compound  system  theory  remark  ¹¹⁵In nuclear quadrupole coupling constant (C_Q) [MHz]
amorphous InGaZnO4 of low density (5.53 g/cm³)  In atom (bonded to 6 O; 3.56 Å from the defect) at an O vacancy (charge +2; the missing O was bonded to 3 In; nearest metals In at 2.3 Å, In at 2.4 Å, In at 3.0 Å, Ga at 3.5 Å and In at 3.6 Å)  LAK on r²SCAN geometries  such values missed their lab check, which had only other elements; a learned potential made the glass; includes a lasting rearrangement of the glass  -196